| Formula | Case | Functional | Remark | Binding energy to a neighbouring Ru vacancy (positive if they attract) [eV] | Barrier to hop into a neighbouring Ru vacancy [eV] |
|---|---|---|---|---|---|
| Re substituted at the Ru position in non-crystalline Ru₈₀P₂₀ | mean over sites | DFT-r2SCAN | not checked against measurements; a learned potential made the glass; sites were chosen for an easy hop of the host's atom | -0.05 | 1.16 |